When a Si vacancy with 3 N in place of 3 C beside it near the interface of nitrided SiO2 on the polar faces of 4H-SiC (3.2 Å into 4H-SiC from interface 1, Si face (0001) of 4H-SiC against nitrided SiO2) is calculated with TASK (remark: one site in one model; shallow levels aren't counted), the stable charge state q at EF = EV (4H-SiC) is 1 e and the stable defect charge in the n-type limit (EF = E_CBM) of 4H-SiC is -1 e.